Computed values

We ran GGA-PBEsol on CoNi2Ge6 (space group I4/mmm, tetragonal) (biaxially strained by -1% in the (001) plane) and found that its density of states within about 0.2 eV of the Fermi energy is 0.382 states/eV per atom, its E_strain is 1.531 meV atom⁻¹ and its ⟨σ∥⟩ (tension positive) is -1.603 GPa.

When L10 MnGa (at 3 gigapascals) is calculated with LDA, the total magnetic moment per atom is 1.2 μB per atom.

When Ni3O4 (space group Fd-3m) (+3% biaxial strain in the (001) plane) is calculated with r²SCAN, the average volume per atom is 9 Å^3/atom.

When Nb2S5 (space group P2/m) is calculated with GGA-PBE, the minimum distance from Nb to any other atom is 2.317 Å.

We ran GFN1-xTB (tight binding) on SnSi4C2Ge3 (space group Cm, monoclinic) and found that its density of states within about 0.2 eV of the Fermi energy is 0.163 states/eV per atom.

We ran PET-OMAD-S (machine-learned potential) on In2Al3N5 (space group R-3m, rhombohedral) (biaxially strained by +1.2% in the (0001) plane) and found that its E_strain is 4.905 meV atom⁻¹ and its ⟨σ∥⟩ (tension positive) is 6.473 GPa.

When Ni2Zn2SbAs (space group P4mm, tetragonal) (uniaxially strained by -1.5% along [001], zero transverse strain) is calculated with GGA-PBEsol (remark: without LO-TO splitting), the highest phonon wavenumber at q = 0 (without LO–TO splitting) is 246 cm^-1.

When HfZrSiGeO8 (space group I-4m2, tetragonal) (biaxially strained by +1.2% in the (001) plane) is calculated with GGA-PBE, the E_strain is 3.211 meV atom⁻¹ and the ⟨σ∥⟩ (tension positive) is 3.818 GPa.